First-principles data

KAuS2 [Cmcm, No. 63] / HSE06 / calculated density 3.875 g/cm^3 / average distance from each atom to its closest neighbor 2.582 Å / cell parameter a 5.408 Å / cell parameter along the b axis 13.67 Å / lattice parameter c 6.958 Å / average K-site bond length (8 nearest neighbors) 3.410 Å
PtPdSe3S [C2/m, No. 12], P-1 atomic arrangement with 46% mixed pairs / r²SCAN+D3(BJ) / calculated density 8.070 g/cm^3 / average distance from each atom to its closest neighbor 2.454 Å / cell parameter a 12.86 Å / cell parameter along the b axis 7.382 Å / lattice parameter c 4.946 Å / conventional unit cell angle β 90.69 °
YPtNi3Pd [Imma, No. 74] / PBEsol / calculated density 10.57 g/cm^3 / average distance from each atom to its closest neighbor 2.543 Å / cell parameter a 8.053 Å / cell parameter along the b axis 8.899 Å / lattice parameter c 4.966 Å / average Y-site bond length (18 nearest neighbors) 3.126 Å
W4Ni [I4/m] / PBEsol / calculated density 17.77 g/cm^3 / average distance from each atom to its closest neighbor 2.658 Å / cell parameter a 6.803 Å / lattice parameter c 3.206 Å / average W-site bond length (8 nearest neighbors) 2.686 Å
PtHg8 [I4/mmm, No. 139] / r2SCAN / calculated density 14.79 g/cm^3 / average distance from each atom to its closest neighbor 3.064 Å / cell parameter a 9.721 Å / lattice parameter c 4.276 Å / average Hg-site bond length (12 nearest neighbors) 3.182 Å
Fe4C2AsSe [P-6m2, No. 187] / r2SCAN / calculated density 7.290 g/cm^3 / average distance from each atom to its closest neighbor 2.126 Å / cell parameter a 3.079 Å / lattice parameter c 11.14 Å / average Fe-site bond length (3 nearest neighbors) 2.001 Å
Au2Pd3NiIn2 [Amm2, No. 38] / r2SCAN / calculated density 12.86 g/cm^3 / average distance from each atom to its closest neighbor 2.784 Å / cell parameter a 4.607 Å / cell parameter along the b axis 5.675 Å / lattice parameter c 9.895 Å / average Pd-site bond length (12 nearest neighbors) 2.838 Å
UCu2Si2 [P4/nmm, No. 129] / PBEsol / calculated density 9.203 g/cm^3 / average distance from each atom to its closest neighbor 2.457 Å / cell parameter a 3.997 Å / lattice parameter c 9.518 Å / mean radius of the first coordination shell around the silicon site 2.344 Å
Au2Ga [Fm-3m, No. 225] / r2SCAN / calculated density 13.67 g/cm^3 / average distance from each atom to its closest neighbor 2.635 Å / cell parameter a 6.085 Å / average Ga-site bond length (8 nearest neighbors) 2.635 Å
Zr3MoSe2Te6 [P2/m, No. 10] / r²SCAN+rVV10 / calculated density 6.320 g/cm^3 / average distance from each atom to its closest neighbor 2.761 Å / cell parameter a 9.409 Å / cell parameter along the b axis 3.801 Å / lattice parameter c 9.503 Å / conventional unit cell angle β 91.43 °
WAs [Pnma] / r2SCAN / calculated density 13.16 g/cm^3 / average distance from each atom to its closest neighbor 2.552 Å / cell parameter a 6.112 Å / cell parameter along the b axis 3.396 Å / lattice parameter c 6.292 Å / average As-site bond length (8 nearest neighbors) 2.700 Å
CrCoPd6 [P4/mmm, No. 123] / PBEsol (remark: not the ground state) / calculated density 11.13 g/cm^3 / average distance from each atom to its closest neighbor 2.692 Å / cell parameter a 5.399 Å / lattice parameter c 3.835 Å / average Co-site bond length (12 nearest neighbors) 2.699 Å
W6PtAl [P4/mmm] / r2SCAN / calculated density 17.65 g/cm^3 / average distance from each atom to its closest neighbor 2.733 Å / cell parameter a 4.195 Å / lattice parameter c 7.082 Å / average Al-site bond length (12 nearest neighbors) 2.803 Å
BaPdBi2 [Cmcm, No. 63] / r2SCAN / calculated density 8.817 g/cm^3 / average distance from each atom to its closest neighbor 2.999 Å / cell parameter a 5.072 Å / cell parameter along the b axis 19.18 Å / lattice parameter c 5.123 Å / mean radius of the first coordination shell around the bismuth site 2.884 Å
Nb6AlSb [Pm-3, No. 200] / r2SCAN / calculated density 8.165 g/cm^3 / average distance from each atom to its closest neighbor 2.638 Å / cell parameter a 5.237 Å / average Sb-site bond length (12 nearest neighbors) 2.945 Å
Ca3HfTiMnO9 [P3m1] / r2SCAN / calculated density 5.148 g/cm^3 / average distance from each atom to its closest neighbor 2.038 Å / cell parameter a 5.470 Å / lattice parameter c 6.790 Å / average Ca-site bond length (12 nearest neighbors) 2.751 Å